Calculated properties

InGaZnO4 in the amorphous state, O atom (bonded to 1 In and 2 Ga at 1.81 to 2.18 Å), quenched structure 3, no defects by r2SCAN with semicore states (remark: such values missed their lab check; a learned potential made the glass) → C_Q(¹⁷O) 5.52 MHz